formula; case; functional; force pulling the GeH2 back (at 248.9 fs) [eV/Å]; force pulling the GeH2 back (at 304.2 fs) [eV/Å]; force pulling the GeH2 back (at 359.31 fs) [eV/Å]
hydrogen-terminated Si0.5Ge0.5 (100)-(2×1) with singly capped dimer atoms, modified by adding 2.4 × 10¹⁴ cm⁻² of HCl; recoil ejection of GeH2 from the surface, kick along the outward normal to the group GeH2 as a whole, which has 2 Ge-Ge bonds to the surface and whose Ge lies 3.11 Å below the highest atom, 1.22 nm² cell at 0 K, one trajectory after a recoil of 5.174 eV; r2SCAN molecular dynamics; 0.03; 0.03; 0.02